1. SiMe2Cl2 adsorbed on amorphous HfO2 with 6.7 OH per nm², coverage 0.84 per nm², intact: r²SCAN+rVV10 (remark: one small patch, and a learned potential made the glass; at best metastable, as a reacted form is lower in r2SCAN+rVV10; a bond of the surface opens) shortest bond from adsorbate Cl to surface Hf 2.79 Å, shortest bond from adsorbate Si to surface O 1.66 Å, largest change in Si-Cl bond length on adsorption 0.328 Å, largest change in Si-C bond length on adsorption 0.028 Å